Calculated properties

crystal & case & theory & remark & stable charge state at the VBM of GaAs [e] & charge state with the lowest formation energy for E$_F$ at the CBM of GaAs [e] \\
\hline
As vacancy near the interface of pseudomorphic In$_{0.5}$Ga$_{0.5}$P on GaAs(001) & 7.7 Å from the interface 1 plane, in GaAs, coordinated to 4 Ga & TASK & one site in one model; shallow levels aren't counted; the defect moves or rebonds away from this site & 1 & -3 \\